Computed values

[DFT (r2SCAN)] Mg6SeTe5 in Cmmm, +0.8% biaxial strain in the (001) plane: energy difference ΔE with respect to the unstrained lattice = 1.015 meV atom⁻¹, average in-plane stress (tensile positive) = 0.793 GPa
[DFT (LDA)] CoCrSeTe, 2D sheet: magnetization M = 0.36 μB/atom
[DFT (r2SCAN)] RbCaBr2I in Pmma: calculated bandgap energy = 4.16 eV
[EAM (force field)] AlNiCo in P3m1 (remark: doubtful: it relaxed to a cell whose proportions differ from the given one's by over 8%): lowest optical phonon frequency at Γ (imaginary shown as negative) = 103.2 cm⁻¹